DFT results

formula & symmetry & case & method & atomic volume [A^3/atom] \\
\hline
N3Nb2Ta & No. 8 & - & PET-OMat-S+D3(BJ) (machine-learned potential) & 10.8 \\
C2Lu2O7 & No. 12 & - & SevenNet-l3i5 (machine-learned potential) & 10.5 \\
Al4S2SeTe & No. 156 & - & r2SCAN+D3(BJ) & 24.7 \\
MoNiPt & No. 44 & under uniaxial strain of -2% in the [001] direction & SevenNet-0 (machine-learned potential) & 13.9 \\